{"formula": "TiCu3Te3Se", "sg": "R3m", "case": "sulfur-for-tellurium substitution (S_{Te}), 1 in 12", "xc": "r2SCAN", "lattice parameter along the a axis [Å]": 8.252, "unit-cell parameter c [Å]": 10.04, "average of the 4 shortest interatomic distances from the doping site [Å]": 2.309, "ΔV/V (per-atom volumes) [%]": -1.638}